DFT results

According to HSE06 on r²SCAN geometries (VASP), Ge on As's site at the intrinsic stacking fault on (111) in cubic GaAs (F-43m) (charge state -1, relative to its bulk site on the lower-energy side of the polar fault) (remark: not checked against measurements; uncertain by about 0.005 eV from the potential step across the fault) has a site energy at 0.4 Å from the fault center toward the anion face (hexagonal stacking) of 0.016 eV, a segregation energy in a hexagonally stacked layer 2.9 Å from the fault centre towards the cation face of 0.012 eV and a site energy at 3.7 Å from the fault center toward the anion face (cubic stacking) of 0.006 eV. At the PBEsol on rescaled r²SCAN geometries (VASP) level, Au on Al's site at the intrinsic stacking fault on (111) in cubic Al (Fm-3m) (with respect to the same site in the bulk) (remark: not checked against measurements) shows an E_seg (hexagonal stacking, 1.2 Å from the fault midplane) of 0.016 eV, a site energy ΔE in a cubic (ABC) stacking environment, 3.5 Å from the central plane of the planar defect of 0.060 eV and a site energy ΔE in a cubic (ABC) stacking environment, 5.8 Å from the central plane of the planar defect of -0.041 eV.